Computed values

At the r2SCAN on r2SCAN+rVV10 geometries level, a Cl atom (in Cl4Ta; bonded to Ta; one of 2 alike) of the adsorbed product of the step O-H* + TaCl5 → O-TaCl4* + HCl on amorphous HfO2 with 6.7 OH per nm² (coverage 0.84 per nm²) (remark: one small patch, and a learned potential made the glass; the product may have lower forms) shows a Bader atomic charge q(Cl) in the electronic ground state of -0.53 e, a final-state partial charge on Cl from Bader analysis, including the charge of the core hole of 0.12 e, a Bader electrons gained by the adsorbate upon core-hole creation (overestimates the charge transfer) of 0.24 and a range of initial-state Cl 2p3/2 core-level shifts among like atoms (max − min) of 0.06 eV.